Calculated properties

Compound, Space group, System, Theory, Remark, Magnetization M [μB per atom]
Cr4AlGeC2(11-20) surface, P-6m2, thickness t = 5.7 Å, HSE06 hybrid DFT, -, 1.3
SrMnGe, P4/nmm, -, r2SCAN meta-GGA, -, 1.0
Co2PdNi, P-6m2, "(11-20) surface, 7.7 Å film", r2SCAN meta-GGA, -, 1.2
Cs2NaTiCl6, -, "(110) slab, thickness ≈ 11 Å, F substituted for the outermost Cl", r2SCAN meta-GGA, -, 0.1
Cs4CrTe4(110) surface, I-42m, thickness t = 10.6 Å, DFT (PBEsol), -, 0.2
CoO(10-10) surface, P6_3mc, thickness t = 14.9 Å, BEEF-vdW, not the ground state, 0.9
Ta5Fe(101) surface, P4/mmm, thickness t = 12.1 Å, MS-B86bl, -, 0.1
CsVMo2O8, -, "(10-10) slab, thickness ≈ 15 Å, Cr substituted for the outermost Mo", r2SCAN meta-GGA, -, 0.2